First-principles data

Ga2O3 (C2/m), β-gallia-type structure, axes b < c < a, β = 104°, in uniaxial strain normal to (010), lateral lattice held / DFT-PBEsol / true stress at 1.2% tensile strain 3.87 GPa / true stress at 3% tensile strain 9.16 GPa / true stress at 6% tensile strain 16.7 GPa
a shorted capacitor of wurtzite Al0.67Sc0.33N (0001) between Mo(110) electrodes, 8 cation planes thick, ordered alloy with zigzag chains of the rarer cation, bcc Mo strained to fit the film, single domain, with Si in place of all the outermost cations at its top interface, polarized away from the top interface / RPBE on r2SCAN+rVV10 geometries (remark: not checked against measurements; an interface reacted) / ΔΦBn (top interface, vs. stoichiometric interface) -0.24 eV
Nb(N(CH3)2)5 + Si2H6 → Nb(N(CH3)2)4(SiH3) + SiH3N(CH3)2 (silylation, gas phase) / r2SCAN-D4//ωB97X-D3(BJ) (remark: not checked against measurements) / H(TS) − H(separated reactants) at 298 K on the singlet (S = 0) surface 108.8 kJ mol⁻¹
bare bixbyite In2O3(111), Cl atom (bonded to 2 In of the surface) of reacted TaCl5 (split into Cl4Ta (on In and O) and Cl (on In)), coverage 0.56 per nm² / r2SCAN ΔSCF on r2SCAN+rVV10 geometries (remark: not checked against measurements; other products may be lower) / core-level Cl 2p3/2 binding-energy shift relative to Cl bonded to Ta in gaseous TaCl5, a mean over 5 such atoms -2.57 eV / initial-state effect on the chlorine 2p3/2 binding-energy shift with respect to Cl bound to Ta in gas-phase TaCl5, an average over 5 such atoms -1.33 eV / ΔBE_final(Cl 2p3/2) vs. Cl bonded to Ta in gas-phase TaCl5, averaged over 5 atoms of this kind -1.24 eV
hexagonal GaN, V_Ga-Be_Ga pair, total magnetic moment 2 μB for q = -2 and 1 μB for q = -3 / HISS (remark: the pair isn't bound at some charges; such barriers missed their lab check, and real ones can be far lower) / classical activation energy for electron capture at charge -2, from the CC diagram 0.17 eV / electron capture barrier from Marcus theory (initial charge state -2) 0.19 eV / Eb (Marcus), hole capture, q = -3 1.22 eV
reaction Si2H6* → 2 SiH3* on Si-terminated tetragonal MoSi2(112) precovered with 1.8 C6H6 per nm², lateral cell area: 1.65 nm² / harmonic transition-state theory on RPBE//rev-vdW-DF2 (remark: the reactant is unbound in this method, so this means little) / log10 k_fwd (s⁻¹) at 200 °C -1.4 / log10 k_fwd (s⁻¹) at 300 °C 0.9 / log10 k_fwd (s⁻¹) at 400 °C 2.4
surface reaction Al(CH3)2ClF_ads → Al(CH3)2F_ads + Cl_ads on RuAl(110), Al/Ru termination / RPBE//rev-vdW-DF2 (remark: this method puts whole depositions too far uphill; an adsorbate has partly split) / ΔE_rxn (species adsorbed separately) -0.53 eV
amorphous In-Ga-Zn oxide (In:Ga:Zn = 3:1:1), O atom (bonded to 2 In, 1 Ga and 1 Zn; 3.94 Å from the defect) at an O vacancy with one H 2.2 Å away (charge -1; as H on metal; the missing O was bonded to 4 In; the metals nearest to the vacant site are In at 1.8 Å, In at 2.0 Å, In at 2.4 Å, In at 2.6 Å and In at 3.7 Å) / LAK on r2SCAN geometries (remark: such values missed their lab check; a learned potential made the glass; it may ionize in a larger cell; metals trap two of the electrons, and in HSE06 such forms are almost never as stable as charge +1) / C_Q (e²qQ/h) of ¹⁷O -2.47 MHz
zircon-type ZrSiO4, point defect V_Si, charge 0, spin 1, about C1 symmetry, nucleus: O with 1 Si at 1.63 Å and 2 Zr at 2.16 to 2.24 Å, 3.32 Å from the atom with the most spin / r2SCAN on HSE06 geometries (remark: a lower, rearranged state exists; the state is in doubt) / CQ(¹⁷O) -2.37 MHz / net spin within the atom's Voronoi cell 0.017 electrons
α-In2Se3-type GaInTe3 QL, atomic order Te-Ga-Te-In-Te (bottom first), initialized polar with the tetrahedrally coordinated metal underneath the octahedrally coordinated one, then relaxed / DFT-r2SCAN (remark: not checked against measurements) / unit cell length a 4.250 Å / thickness between the outermost atomic planes 7.06 Å / middle-anion height above the mean metal plane 0.358 Å / out-of-plane 2D polarization (positive upward) -8.72 pC/m / ΔV (vacuum above minus vacuum below) -0.984 V
amorphous mixed oxide of indium, gallium and zinc in the atomic proportions 1:4:1, O atom (bonded to 3 Ga and 1 Zn; to 3 Ga without the defect; 3.20 Å from the defect) at an O vacancy holding two H (charge +2; as one H on metal and a hydroxyl; the missing O was bonded to 1 In, 1 Ga and 1 Zn; nearest metals Ga at 2.1 Å, Zn at 2.2 Å, In at 2.7 Å, Ga at 2.8 Å and Zn at 3.1 Å) / HSE06 on r2SCAN geometries (remark: such values missed their lab check; a learned potential made the glass) / C_Q (e²qQ/h) of ¹⁷O -2.80 MHz
pristine tungsten (110) substrate, C atom (in C2H6N; bonded to 3 H and N; one of 2 alike) of the adsorbed product of the step Ta(NMe2)5 → Ta(NMe2)4* + NMe2*, surface coverage 0.88 nm⁻² / r2SCAN ΔSCF on r2SCAN+rVV10 geometries (remark: not checked against measurements; the product may have lower forms) / C 1s binding energy plus the adsorbate-free surface's work function, minus the 1s binding energy of C bonded to 3 H and N in gas-phase Ta(NMe2)5 -0.18 eV / initial-state part of the C 1s shift (relative to C bonded to 3 H and N in gaseous Ta(NMe2)5, after adding the adsorbate-free surface's work function) 2.10 eV / final-state (screening) part of the C 1s shift (relative to C bonded to 3 H and N in gaseous Ta(NMe2)5, after adding the adsorbate-free surface's work function) -2.28 eV
MgZnO2:Ta (space group Pmc2₁) with Ta substituting 6.25% of Mg, [Ta_Mg] = 1.3×10²¹ cm⁻³, ordered alloy, periodic array of neutral dopants, at the undoped r2SCAN lattice, site symmetry 1, no spin-orbit coupling / LAK on r2SCAN geometries (remark: not checked against measurements; another form is close in energy, and other methods may prefer it) / calculated in-gap impurity band centroid above the valence band edge 2.22 eV / calculated bottom of the impurity band in the band gap, measured from the valence band maximum 1.97 eV / calculated maximum energy of the in-gap impurity band (IB), referenced to Ev 2.27 eV / proportion of in-gap impurity band states occupied by electrons 100 % / percentage tantalum character of the dopant-induced band in the gap 30 % / combined contribution of the sites adjacent to the Ta dopant to the in-gap defect band 16 %
Ru (P63/mmc), ordered alloy with arsenic at a site fraction x = 1/16 on the ruthenium sublattice, Ru15As (P-6m2), uncharged cell, stretched in the [0001] direction with all other strains free to relax / DFT-PBEsol (remark: not checked against measurements; earlier instabilities weren't tested; the pure host has one before its peak) / ideal tensile strength (ITS, first local maximum in true stress) 36.1 GPa / engineering strain corresponding to the ideal tensile strength 11.2 % / solute-induced relative change in the host's ideal strength in tension -24.3 %
a shorted capacitor of wurtzite Zn0.67Mg0.33O (0001) between Cu(111) electrodes, 8 cation planes thick, ordered alloy with zigzag chains of the rarer cation, fcc Cu strained to fit the film, abrupt single-domain model, at the interface that the polarization points away from / r2SCAN+rVV10 (remark: not checked against measurements) / O(film)–Cu(electrode) contacts per unit interface area 11.0 per nm² / minimum d(O–Cu) across the interface (film O, electrode Cu) 2.00 Å / ⟨d⟩ of O(film)–Cu(electrode) contacts 2.11 Å / Zn(film)–Cu(electrode) contacts per unit interface area 12.2 per nm² / minimum d(Zn–Cu) across the interface (film Zn, electrode Cu) 2.81 Å / ⟨d⟩ of Zn(film)–Cu(electrode) contacts 2.90 Å
gas-phase abstraction Ti(N(CH3)2)2Cl2 + SiH3 → Ti(N(CH3)2)2Cl + SiH3Cl / r2SCAN-D4//ωB97X-D3(BJ) (remark: the same calculation in ωB97M-V missed its lab check on activation energies; the saddle lies below the separated products) / H(TS) − H(separated reactants) at 298 K on the doublet (S = 1/2) surface 5.9 kJ mol⁻¹
interstitial O near the interface of amorphous Al2O3 on amorphous SiO2, 2.0 Å into the amorphous Al2O3 from interface 1, bonded to 1 Al + 1 O at charge +1, bonded to 3 Al at charge -2 / HISS (remark: one site in one model; includes a wider rearrangement of the stack; not converged with the cell's size; its depth differs with its charge; the same calculation in HSE06 missed its lab check) / (0/-2) charge transition level above the VBM of amorphous Al2O3 2.18 eV
additional Pt atom in organosilicate glass (SiCOH) with a 25% fraction of CH2 bridging groups, charge state q = -1, electron chemical potential at midgap, average over the cells' most stable sites / PBEsol on r2SCAN geometries (remark: not checked against measurements; the glass is a bond-switching model) / insertion energy relative to bulk Pt 4.25 eV / formation energy with μ_Pt set to the energy of an isolated Pt atom -2.16 eV
a free-standing (011) film of 8 cation layers cut from non-polar orthorhombic (Pbcn) ZrO2, indexed on a 5.0 × 5.6 × 5.2 Å cell, bare / r2SCAN+rVV10 (remark: not checked against measurements; the Pbcn crystal isn't quite a minimum; it may have no barrier to the lower form; only metastable) / tensile (+) or compressive (−) surface stress along the cell's 5.03 Å axis -1.84 N/m / surface stress component perpendicular to the 5.03 Å axis (positive in tension) -1.56 N/m / magnitude of the surface stress fxy (x along the 5.03 Å cell edge) 1.51 N/m
monoclinic HfO2 (P21/c), interstitial W, charge 0 / DFT-r2SCAN (remark: such values missed their lab check; the ground state's spin is unsure) / initial-state chemical shift of the oxygen 1s binding energy for one atom 3.3 Å from the centre of the defect, referenced to the perfect lattice 0.09 eV
4H-SiC, Sc_Si-F_C pair, 4H polytype, charge +1, spin 1/2, on the hexagonal site of C and the quasi-cubic site of Si, about Cs symmetry, nucleus: Sc with 4 C at 2.08 to 2.94 Å and 1 F at 2.12 Å, part of the defect, 3.0 Å from the atom with the most spin / DFT-HSE06 (remark: transition-metal guests' couplings missed their lab check) / isotropic ⁴⁵Sc hyperfine coupling constant A_iso 62.9 MHz / anisotropic hyperfine constant b of ⁴⁵Sc (A∥ = a + 2b) 11.6 MHz
Ga dangling bond (backed by three N) with added SH near the interface of Al2SiO5 on GaN(0001), interface 1 (Al2SiO5 on Ga-polar GaN(0001)), 0.8 Å into the GaN / TASK (remark: one site in one model; shallow levels aren't counted; a lower structure may be missing; the passivant also bonds to other atoms; a nearby site is lower; a lower state of another sort isn't counted; includes a wider rearrangement of the stack; its depth differs with its charge) / lowest-energy charge state with the Fermi level at the GaN valence band edge 2 e / stable defect charge state at EF = EC of GaN 0.00 e
amorphous Ga-Zn oxide (Ga:Zn = 5:1), O atom (bonded to 1 Ga and 2 Zn; 2.28 Å from the defect) at interstitial H (charge -1; as a hydroxyl; nearest metals Ga at 2.4 Å, Ga at 2.5 Å, Ga at 2.5 Å, Ga at 2.7 Å and Ga at 2.9 Å) / LAK on r2SCAN geometries (remark: such values missed their lab check; a learned potential made the glass; metals trap two of the electrons; includes a lasting rearrangement of the glass) / C_Q (e²qQ/h) of ¹⁷O 3.81 MHz
non-crystalline In-Ga oxide of metal composition In:Ga = 3:1, O atom (bonded to 4 In at 2.14 to 2.15 Å), pristine, quenched model 6 / HSE06 on r2SCAN geometries (remark: such values missed their lab check; a learned potential made the glass) / C_Q (e²qQ/h) of ¹⁷O -2.09 MHz